- ordered Mg$_{0.125}$Zn$_{0.875}$Se (#216), I incorporated on the Se sublattice, ordered-alloy host, Wyckoff position 16e, coordinated by 4 Zn atoms (mean bond length 2.47 Å): HSE06 + a hydrogenic model with r2SCAN's band mass (remark: the host's gap may be too narrow; this method missed its lab check) transition level above valence band (+1/0) 2.47 eV, transition level below conduction band (+1/0) 0.02 eV
- hexagonal lanthanum(III) oxide (#164), N-Hf pair (N$_{\mathrm{O}}$–Hf$_{\mathrm{La}}$), ground-state configuration in each charge state: DD-r2SCAN (remark: its two charges lie on unlike sites or axes; not checked against measurements) transition level above valence band (+3/0) 2.51 eV, pressure coefficient of the transition level's height above the valence band (+3/0) -12 meV/GPa, pressure coefficient of the transition level's depth below the conduction band (+3/0) 15 meV/GPa
- ordered Ga$_{0.25}$Al$_{0.75}$P (#215), Ce incorporated on the Ga sublattice, ordered alloy: r2SCAN with HSE06 band edges (remark: less sure for a partly filled d or f shell; not checked against measurements) transition level above valence band (+1/0) 0.57 eV, transition level below conduction band (+1/0) 1.74 eV
- w-aluminium nitride, Hf-B pair (Hf$_{\mathrm{Al}}$–B$_{\mathrm{Al}}$), ground-state configuration in each charge state: DD-r2SCAN (remark: the spin is unsure; not checked against measurements) transition level above valence band (0/-1) 5.64 eV, pressure coefficient of the transition level's height above the valence band (0/-1) 44 meV/GPa, pressure coefficient of the transition level's depth below the conduction band (0/-1) 0 meV/GPa
- an extra Al atom in amorphous Hf2Si2O5N2, mean over cells' lowest sites: PBEsol on r2SCAN geometries (remark: not checked against measurements; a learned potential made the glass; charge or spin leaves the guest in some cells; a charge between them is left out, as it didn't stay on the guest) transition level above valence band (+3/+1) 1.89 eV
- baddeleyite (zirconium oxide), Mg incorporated on the Zr sublattice, net magnetization 2 μB (q = +2), 1 μB (q = +1): HISS (remark: the same atoms are lower as another defect; the host itself traps this carrier about as well; this method missed its lab check) transition level above valence band (+2/+1) 0.76 eV, transition level below conduction band (+2/+1) 5.38 eV
- ordered AlSb$_{0.5}$As$_{0.5}$ (#115), Ge incorporated on the Sb sublattice, ordered alloy: HSE06 (remark: not converged with the cell's size; spin-orbit coupling matters here, and is left out; not checked against measurements) transition level above valence band (0/-1) 0.22 eV, transition level below conduction band (0/-1) 1.12 eV
- ordered Mg$_{0.5}$Zn$_{0.5}$Se (#115), As incorporated on the Zn sublattice, ordered alloy: G0W0@r2SCAN + r2SCAN+rVV10 relaxation energies (remark: a charge may not be stable; the host's gap may be too narrow; not converged with the cell's size; not checked against measurements) transition level above valence band (+2/+1) 0.53 eV